According to vdW-DF3-opt2, ScPt2Cu [I4/mmm] has an enthalpy of formation of -0.88 eV atom⁻¹.
According to CHGNet 0.3.0 (machine-learned potential), PdNb2 [P4/nmm] (under an applied pressure of 2 GPa) has a mean atomic volume of 17.1 Å^3/atom.
According to MS-B86bl, V3ZnCu [I4mm] has an enthalpy of formation of -0.01 eV atom⁻¹.
At the r2SCAN+rVV10 level, monoclinic nickel tungstate ((010) in-plane biaxial strain of +1.5%) (remark: not the ground state) shows a net magnetization of 0.33 μB per atom.
At the HSEsol level, PtTe5 [P2/m] ([010], [100] shear strain component = +2.25%) shows a computed band gap of 0.00 eV.
According to optB88-vdW, MnV2 [I4/mmm] ((110) in-plane biaxial strain of -1%) has a mean atomic volume of 12.1 Å^3/atom.
At the MGGAC level, Cu2PdFe [P4mm] (ε_[100] = +1%, uniaxial) shows an electronic density of states near the Fermi level (within about 0.2 eV) of 0.511 states/eV per atom, a mean Fermi speed of 4.820 10⁵ m/s, a spin polarization near the Fermi level of -45.83 % and a maximum local spin moment of 3.199 μ_B.
According to HSE, ordered Sn0.125Ge0.625Si0.25 [Pmm2] has a computed band gap of 0.52 eV.
At the PET-OMat-S (machine-learned potential) level, CGe7 [Pmm2] (remark: without LO-TO splitting) shows a top zone-centre optical mode of 568 cm^-1.
According to PET-MAD-S 1.6 (machine-learned potential), Zr6CN5 [P-31m] has an elastic modulus C44 of 129.6 GPa, a Hill-averaged Poisson ratio of 0.229, a speed of sound (longitudinal, polycrystalline) of 7.911 km/s, a transverse elastic wave velocity in the polycrystal of 4.689 km/s and a θD from the mean sound velocity of 672.0 K.
At the AM05 level, TiHgCu2S4 [I-42m] shows an enthalpy of formation of -0.58 eV atom⁻¹.
According to r²SCAN, AlPt2CaSr [Imm2] has an enthalpy of formation of -1.00 eV atom⁻¹.
At the r²SCAN level, NbNiPt [C2/c] shows a unit-cell edge length a of 4.717 Å, a unit-cell edge length b of 8.185 Å, a c-axis length of 4.767 Å, a calculated density of 13.31 g/cm^3, an avg. NN distance rNN of 2.682 Å and a β (conventional cell) of 109.9 degrees.
According to GGA-PBEsol, IrLiSe2 [R-3m] (remark: doubtful: two programs disagree under PBEsol) has a static εr of 36.6.
At the PET-OMat-S (machine-learned potential) level, RhTi2N [R-3m] shows an enthalpy of formation of -1.22 eV atom⁻¹.
At the r2SCAN+SOC level, Sc3Zn4Si2 [P-62m] shows an enthalpy of formation of -0.61 eV atom⁻¹.